Computed values

When the reaction Mo((CH3)3CN)2Cl2* → Mo((CH3)3CN)2Cl* + Cl* on Mo(110) precovered with 11.4 H per nm² (1.75 nm² cell) is calculated with rev-vdW-DF2 (remark: the barrier may be too high, as the path starts above the reactants' lowest state), the Mo-Cl bond length in the transition state (breaking bond) is 3.18 Å, the magnitude of the imaginary frequency at the transition state in the rigid-slab approximation is 59 cm-1, the net QTAIM charge on the adsorbate in the transition state is -1.66 e and the ZPVE correction to the forward barrier height is -0.02 eV.